## slab model of the antipolar orthorhombic Pbca Hf<sub>0.5</sub>Zr<sub>0.5</sub>O<sub>2</sub> (100) surface (free-standing, 6 cation layers), indexing basis (a, b, c) = (10.0, 5.2, 5.1) Å, interleaved Hf and Zr planes, ε<sub>∥</sub> = +1.5% (biaxial), both faces bare
r²SCAN on r²SCAN+rVV10 geometries results
remark: not checked against measurements
surface energy σ (mean of both faces, relative to the equally strained crystal): 1.89 J m-2
energy relative to the unstrained bulk monoclinic (P21/c) phase: 592.6 meV per cation
bulk energy change from the unstrained monoclinic (P21/c) phase to the parent crystal at the slab's strain: 55.3 meV per cation
size of the vacuum-level shift from one face to the other: 0.00 eV

## slab model of the antipolar orthorhombic Pbca HfO<sub>2</sub> (211) surface (free-standing, 5 cation layers), indices in the a, b, c = 10.0, 5.2, 5.0 Å setting, adsorbate-free
LDA on r²SCAN+rVV10 geometries results
remark: not checked against measurements
surface energy σ (mean of both faces): 1.55 J m-2
energy measured from that of the bulk P21/c monoclinic structure: 461.1 meV per cation
relative energy of the parent bulk polymorph, referenced to bulk monoclinic P21/c: 28.9 meV per cation
size of the vacuum-level shift from one face to the other: 0.00 eV

## a free-standing (001) film of 6 cation layers cut from θ (C2/m) Al2O3, indexed on a 11.8 × 2.9 × 5.6 Å cell, 2×1 cell, with 2 H2O taken up on each face per 34 Å² cell
r²SCAN on r²SCAN+rVV10 geometries results
remark: the same calculation in r2SCAN+rVV10 missed its lab check
surface energy σ (mean of both faces, relative to the crystal and free H2O at 0 K): -0.24 J m-2
average adsorption energy E<sub>ads</sub> per H<sub>2</sub>O molecule, referenced to the clean slab (negative if favourable): -2.927 eV

## free-standing ZrO<sub>2</sub> slab (parent phase: polar orthorhombic Pca21, orientation: (011), cation layers: 8), polarization along c, 1 F⁻ adsorbed on the positive surface and 1 O replaced by F on the negative surface per 38 Å² cell
r²SCAN on r²SCAN+rVV10 geometries results
remark: not checked against measurements
surface energy σ (mean of both faces, relative to the crystal and free HF and H2O at 0 K): 0.89 J m-2
energy with respect to the bulk monoclinic (P21/c) phase and isolated HF and H<sub>2</sub>O molecules at 0 K: 313.7 meV per cation
relative energy of the parent bulk polymorph, referenced to bulk monoclinic P21/c: 50.0 meV per cation
vacuum level of the positively polarized surface relative to the negatively polarized surface: 1.97 eV